Relaxed structures from a DFT study of a CuInP2S6-type monolayer of AgScP2Se6

They can include metastable forms, forms that only their symmetry keeps from distorting, and reference structures, such as a clean host or a free molecule. Many lattices were held, and may come from another functional.

A free-standing sheet (1 Ag, 2 P, 1 Sc and 6 Se atoms), relaxed in r2SCAN+rVV10:
10
Lattice="5.5964 -3.2311 0 5.5964 3.2311 0 0 0 18" pbc="T T F"
Se 5.732 -1.14 7.246
Se 9.313 -0.928 7.247
Se 7.339 2.068 7.247
P -0.001 0 7.887
Ag 3.735 -0.003 9
Sc 7.461 0.001 9.004
P 5.596 -3.231 10.122
Se 7.34 -2.068 10.761
Se 9.314 0.929 10.761
Se 5.731 1.14 10.761

A free-standing sheet (1 Ag, 2 P, 1 Sc and 6 Se atoms), relaxed in r2SCAN+rVV10 with the lattice free:
10
Lattice="5.5964 -3.2311 0 5.5964 3.2311 0 0 0 18" pbc="T T F"
Se 5.732 -1.14 7.243
Se 9.314 -0.928 7.243
Se 7.339 2.068 7.243
P 0 0 7.883
Ag 3.731 0 9
Sc 7.462 0 9
P 0 0 10.117
Se 7.339 -2.068 10.757
Se 9.314 0.928 10.757
Se 5.732 1.14 10.757

A free-standing sheet (1 Ag, 2 P, 1 Sc and 6 Se atoms), relaxed in r2SCAN:
10
Lattice="5.6279 -3.2493 0 5.6279 3.2493 0 0 0 18" pbc="T T F"
Se 5.77 -1.157 7.25
Se 9.372 -0.923 7.251
Se 7.369 2.079 7.251
P -0.001 0 7.887
Ag 3.755 -0.002 8.999
Sc 7.503 0.001 9.004
P 0 0 10.121
Se 7.37 -2.08 10.757
Se 9.372 0.924 10.757
Se 5.769 1.157 10.757

A free-standing sheet (1 Ag, 2 P, 1 Sc and 6 Se atoms), relaxed in r2SCAN with the lattice free:
10
Lattice="5.6279 -3.2493 0 5.6279 3.2493 0 0 0 18" pbc="T T F"
Se 5.77 -1.156 7.247
Se 9.372 -0.923 7.247
Se 7.369 2.08 7.247
P 0 0 7.883
Ag 3.752 0 9
Sc 7.504 0 9
P 0 0 10.117
Se 7.369 -2.08 10.753
Se 9.372 0.923 10.753
Se 5.77 1.156 10.753

A free-standing sheet (1 Ag, 2 P, 1 Sc and 6 Se atoms), relaxed in PBEsol:
10
Lattice="5.5403 -3.1987 0 5.5403 3.1987 0 0 0 18" pbc="T T F"
Se 5.674 -1.096 7.244
Se 9.19 -0.936 7.249
Se 7.293 2.033 7.247
P 11.078 0 7.886
Ag 3.71 -0.01 8.999
Sc 7.383 0.003 9.005
P 5.539 -3.196 10.122
Se 7.296 -2.033 10.759
Se 9.192 0.939 10.761
Se 5.67 1.098 10.763

A free-standing sheet (1 Ag, 2 P, 1 Sc and 6 Se atoms), relaxed in PBEsol with the lattice free:
10
Lattice="5.5403 -3.1987 0 5.5403 3.1987 0 0 0 18" pbc="T T F"
Se 5.673 -1.096 7.243
Se 9.193 -0.937 7.243
Se 7.295 2.033 7.243
P 0 0 7.882
Ag 3.694 0 9
Sc 7.387 0 9
P 0 0 10.118
Se 7.295 -2.033 10.757
Se 9.193 0.937 10.757
Se 5.673 1.096 10.757

A free-standing sheet (1 Ag, 2 P, 1 Sc and 6 Se atoms), relaxed in LDA:
10
Lattice="5.4804 -3.1641 0 5.4804 3.1641 0 0 0 18" pbc="T T F"
Se 5.603 -1.069 7.256
Se 9.081 -0.942 7.262
Se 7.232 2.012 7.26
P 10.958 0 7.891
Ag 3.671 -0.011 9
Sc 7.302 0.003 9.005
P 5.479 -3.162 10.117
Se 7.235 -2.01 10.745
Se 9.083 0.944 10.748
Se 5.6 1.071 10.75

A free-standing sheet (1 Ag, 2 P, 1 Sc and 6 Se atoms), relaxed in LDA with the lattice free:
10
Lattice="5.4804 -3.1641 0 5.4804 3.1641 0 0 0 18" pbc="T T F"
Se 5.602 -1.068 7.256
Se 9.085 -0.942 7.256
Se 7.235 2.011 7.256
P 0 0 7.887
Ag 3.654 0 9
Sc 7.307 0 9
P 0 0 10.113
Se 7.235 -2.011 10.744
Se 9.085 0.942 10.744
Se 5.602 1.068 10.744
